Simulation summary

| Crystal | Symmetry | System | Method | Remark | Result |
|---|---|---|---|---|---|
| O4PbSi | C222_1 | - | DFT (PBE) | - | calculated band gap Eg 1.4 eV |
| CuAu-ordered AsGa2Sb | - | +3% uniaxial strain along [001] | PBE+D3(BJ) | - | volume 26 A^3/atom |
| Fe4HgPb | P-6m2 | - | DFT (PBEsol) | - | volume 15 A^3/atom |
| Ge5N8Si | I-4 | - | PBE+D3 | doubtful: it includes the strain energy of another functional's geometry | E_form -0.2 eV atom⁻¹ |
| InGa2AlS6 | Cm | - | SevenNet-0 (machine-learned potential) | doubtful: it relaxed to a cell whose proportions differ from the given one's by over 8% | lowest zone-center optical phonon frequency (negative if imaginary) 34.59 cm-1 |
| LaS3Sc | P3m1 | - | DFT (PBE) | - | E_form -1.9 eV atom⁻¹ |
| FeNiSi2 | P2_1 | +1% uniaxial strain along [100] | DFT (PBE) | - | unit-cell parameter a 4.499 Å; unit cell dimension b 4.461 Å; unit-cell parameter c 4.450 Å; mass density 6.349 g cm⁻³; mean nearest-neighbour distance 2.311 Å; minimum distance from Si to its nearest neighbors 2.289 Å |
| As2CoLi2Mn | P-4m2 | -1.6% uniaxial strain along [100] | DFT (PBE) | doubtful | near-Fermi-level density of states (DOS, window half-width ≈ 0.2 eV) 0.618 states/eV per atom; degree of spin polarisation around EF -5.71 %; largest on-site spin moment 2.505 μB; strain energy Es 1.097 meV atom⁻¹; uniaxial stress σ (positive in tension) -1.208 GPa |
| Br3Cl3Cs2Ge2 | Cm | at 0.5 GPa | PET-OMat-S (machine-learned potential) | - | volume 35 A^3/atom |
| rock-salt CdTe | Fm-3m | - | DFT-LDA | - | near-Fermi-level density of states (DOS, window half-width ≈ 0.2 eV) 0.474 states/eV per atom; Fermi velocity averaged over the Fermi surface 5.715 10⁵ m/s |
| TaAl | P4/mmm | +2% uniaxial strain along [001] | DFT (PBEsol) | doubtful | near-Fermi-level density of states (DOS, window half-width ≈ 0.2 eV) 0.341 states/eV per atom |
| Sn3Ge2 | P4/mbm | - | TPSS | - | volume 24 A^3/atom |
| ClIn | I4/mmm | - | B3LYP | - | calculated minimum vertical band gap 2.776 eV |
| spinel In2O4Zn | - | +1% uniaxial strain along [110] | DFT (PBEsol) | - | electron band mass 0.17 m₀ |
| GeSi3 | P2/m | - | PET-MAD-S 1.6 (machine-learned potential) | - | lowest zone-center optical phonon frequency (negative if imaginary) 87.59 cm-1 |
| LiAgF2 | R-3m | -1% uniaxial strain along [1-100] | DFT (PBE) | - | electron band mass 1.05 m₀ |
| N4Nb2TiZr | R3m | +2% biaxial strain in the (0001) plane, other dimensions held | DFT (PBEsol) | - | near-Fermi-level density of states (DOS, window half-width ≈ 0.2 eV) 0.408 states/eV per atom; strain energy Es 16.75 meV atom⁻¹; mean biaxial stress (tension positive) 12.43 GPa |
| BaHfO6SnSr | P4_2/mmc | - | DFT (PBEsol) | - | volume 14 A^3/atom |
| N4Si2Zr | R3m | +1.2% biaxial strain in the (0001) plane | r2SCAN meta-GGA | - | average high-frequency dielectric constant 7.022; orientationally averaged refractive index in the long-wavelength limit 2.650; extraordinary minus ordinary refractive index 0.209 |
| CaCl4Mg | P4/mmm | - | DFT (PBE) | - | lowest zone-center optical phonon frequency (negative if imaginary) -88.04 cm-1 |
| CoFe4Ni | Pm | - | PW91 | doubtful: it includes the strain energy of another functional's geometry | E_form 0.0 eV atom⁻¹ |
| Ge2N8Si2SnZr | Pm | - | DFT (PBE) | - | unit-cell parameter a 8.267 Å; unit cell dimension b 3.149 Å; unit-cell parameter c 8.305 Å; mass density 4.628 g cm⁻³; mean nearest-neighbour distance 1.830 Å; interaxial angle β in the conventional cell 119.7 ° |
| Al2GaInSe6 | Cm | - | HSE06@PBE | - | calculated band gap Eg 2.2 eV |
| Al4As4In3P3 | R3m | +1.6% biaxial strain in the (0001) plane | DFT (PBEsol) | - | harmonic average of the effective mass of holes over crystal directions 0.214 m₀; strain energy Es 5.426 meV atom⁻¹; mean biaxial stress (tension positive) 2.240 GPa |